DFT results

Crystal & Space group & Case & Functional & Remark & Result \\
\hline
tetragonal Zn2TeSe & P-4m2, no. 115 & - & r2SCAN & - & mean atomic volume 25.6 A^3/atom \\
InGaNAs & R3m & -1% biaxial strain in the (0001) plane & PBEsol & without LO-TO splitting & maximum zone-center phonon frequency (no LO-TO splitting) 555 cm⁻¹ \\